Simulation summary

formula & symmetry & theory & ΔH_f [eV atom⁻¹] & measured \\
\hline
K3P4F3 & P2/m & r2SCAN+rVV10 & -1.71 & - \\
Si2N2ICl & Pc & r2SCAN+rVV10 & -1.16 & - \\
LiSCN & Pnma & DFT-r2SCAN & -0.45 & - \\
alpha-MoB2 & P6/mmm & DFT-PBEsol & -0.34 & formation enthalpy -96.3 kJ/mol, or -0.333 eV/atom (hexagonal, 298 K) \\
SrYbNi2N2 & P-4m2 & DFT-r2SCAN & -0.82 & - \\
BeCu2Cl4 & I-42m & DFT-r2SCAN & -1.02 & - \\
LaCs3OBr4 & Cmmm & DFT-r2SCAN & -2.40 & - \\
NiSrGe3 & I4mm & DFT-r2SCAN & -0.46 & - \\
PbMgLi2 & F-43m & DFT-PBEsol & -0.29 & - \\
WZrSrN3 & P3m1 & DFT-PBEsol & -1.05 & - \\
LuNiIrB & P1 & DFT-r2SCAN & -0.70 & - \\
SrInO4H3 & P1 & DFT-PBEsol & -1.63 & - \\
Hg2Cs & Imma & DFT-r2SCAN & -0.29 & - \\
In2HgPt3 & P6/mmm & r2SCAN+rVV10 & -0.41 & - \\
Be2RhMn & Fm-3m & DFT-r2SCAN & -0.49 & - \\
CaIrO3-type CoNaF3 & - & r2SCAN+U & -2.62 & - \\